Simulation summary

sodium bismuth fluoride (NaBiF₄) [R-3m, #166], (11-20) facet, 6.0 Å thick / r2SCAN / surface energy 0.38 J/m2
pyrite-type CuSe$_{2}$(001) slab, film thickness 12.0 Å / LDA / density of states within about 0.2 eV of the Fermi level 0.557 states/eV per atom
Zn$_{2}$SSe(11$\bar{2}$0) slab [P3m1], film thickness 9.9 Å / PBE / surface energy 0.31 J/m2
rock-salt NbC, neutral C vacancy defect (Vac$_{C}$), C-rich limit, 54-atom supercell / SevenNet-l3i5 (machine-learned potential) / formation energy 0.09 eV
Ni$_{3}$CoSi$_{8}$ [Cmmm], neutral Si vacancy defect (Vac$_{Si}$) (next to 4 Ni), 24-atom host supercell, chemical potentials taken from the elemental phases / PBEsol / formation energy 1.57 eV
Al$_{2}$SbP [R3m] / r2SCAN / calculated smallest direct gap 0.880 eV
InBi$_{2}$SbTe$_{6}$ [Pm], ultrathin sheet, 2L / RPBE+D3 / calculated band gap 0.38 eV
Heusler Ru$_{2}$AlTi(110) slab, film thickness 4.3 Å / PBE / density of states within about 0.2 eV of the Fermi level 1.113 states/eV per atom
YB6 [Pm-3m], (111) surface, 11.8 Å film / PET-OMat-S (machine-learned potential) / surface energy 1.43 J/m2
Mg$_{3}$SSe$_{2}$(11$\bar{2}$0) slab [P3m1], film thickness 6.2 Å / LDA / calculated band gap 2.59 eV
Zr3CN2 [P-1], neutral N interstitial, 24-atom cell, from the pure elements / PET-MAD-S 1.6 (machine-learned potential) / formation energy 2.22 eV
Sn$_{3}$In$_{3}$Au$_{3}$Pd$_{5}$Cd [P3], middle impurity pair / r2SCAN (remark: doubtful: the cell, or its vacuum, may be too small for this result) / interaction energy of the pair (negative for attraction) -0.082 eV
MoWSi$_{4}$ [C2/m], neutral Si vacancy defect (Vac$_{Si}$) (next to 3 Mo, 5 Si and 2 W), 36-atom host supercell, chemical potentials taken from the elemental phases / PET-OMAD-S (machine-learned potential) / formation energy 2.16 eV
Cu$_{2}$LaGe$_{2}$ [I4/mmm] / r2SCAN / density of states within about 0.4 eV of the Fermi level 0.252 states/eV per atom
In6N5P [P3m1] / PBEsol / density of states within about 0.4 eV of the Fermi level 0.069 states/eV per atom
InTaSe$_{2}$ [P3m1], neutral In vacancy defect (Vac$_{In}$), 36-atom host supercell, chemical potentials taken from the elemental phases / PBEsol / formation energy 0.75 eV
AlGa3PBi2Sb [Cm] / LAK (remark: doubtful: it includes the strain energy of another functional's geometry) / formation energy -0.15 eV/atom
Ge₃SSeTe [P3m1] / AM05 / calculated smallest direct gap 0.393 eV
SnBa$_{2}$O$_{4}$(001) slab [I4/mmm], film thickness 13.4 Å / WC / electron affinity 0.93 eV
Nb₂MgPbSr₂O₉ [P3̄m1] / r2SCAN+rVV10 (remark: doubtful: the cell and its end members may not have kept one structure) / energy of mixing from Sr3MgNb2O9 and Pb3MgNb2O9 in the P-3m1 structure 1.354 meV/atom
anatase-type IrO$_{2}$ / PBEsol / formation energy -0.58 eV/atom [measured: IrO2 (P42/mnm): formation enthalpy -242.7 kJ/mol (298.15 K)]
Mn4Co3NiAl4Si4 [P-43m] / r2SCAN / formation energy -0.33 eV/atom
L21 SnCo$_{2}$Ti / PW91 (remark: doubtful: the average over energy may be far from the value at the Fermi level itself, and can even change the other way) / spin polarisation near the Fermi level 21.16 %
ZnHgMg$_{2}$O$_{4}$ [P4/mmm], neutral Mg vacancy defect (Vac$_{Mg}$), 32-atom host supercell, chemical potentials taken from the elemental phases / MACE-MPA-0 (machine-learned potential) / formation energy 3.47 eV
Ni(111) slab, film thickness 6.1 Å / MACE-MPA-0 (machine-learned potential) / surface energy 2.38 J/m2 [measured: Ni (Fm-3m): mean surface energy 1.81 J/m² (solid at melting point)]
MoW$_{2}$TeO$_{12}$ [P1] / MACE-MPA-0 (machine-learned potential) / volume 14.1 Å³/atom
CSi$_{3}$(11$\bar{2}$0) slab [R3m], film thickness 10.0 Å / MACE-MPA-0 (machine-learned potential) / surface energy 0.88 J/m2
InSb(110) slab, film thickness 9.2 Å / MS2 / electron affinity 3.86 eV [measured: electron affinity 4.59 eV (single crystal, (110) face, photoelectric threshold minus gap)]
InAl$_{3}$P$_{4}$ [P$\bar{4}$3m], neutral In-on-P antisite (In$_{P}$), 32-atom host supercell, chemical potentials taken from the elemental phases / PBE+D3 (remark: doubtful: it includes the strain energy of another functional's geometry) / formation energy 4.13 eV
4H-Cu(0001) slab, film thickness 6.2 Å / PBEsol (remark: doubtful) / mean distance to the nearest neighbour 2.502 Å / shortest distance between two atoms 2.502 Å
Fe$_{2}$BiMnO$_{6}$ [R3] / PBEsol (remark: not the ground state) / density of states within about 0.4 eV of the Fermi level 0.539 states/eV per atom / spin polarisation near the Fermi level -63.49 % / largest spin moment on one atom 3.757 μB
SnGe4Si7 [P1], neutral Sn-on-Si antisite (site 1 of 7), 24-atom cell / LDA / calculated widest gap near the Fermi level 0.213 eV / calculated gap between filled and empty levels 0.213 eV